DFT results

Q: What does r2SCAN give for GeO2/Ge(001) interface with a nearby oxygen vacancy (a-GeO2 side, 4.8 Å from interface 1, site with 2 Ge nearest neighbors) (remark: one site in one model; one charge is only metastable; the same calculation in HSE06 missed its lab check)?
A: The +1/0 CTL with respect to the VBM of Ge is -0.63 eV and the 0/-1 CTL with respect to the VBM of Ge is 0.94 eV.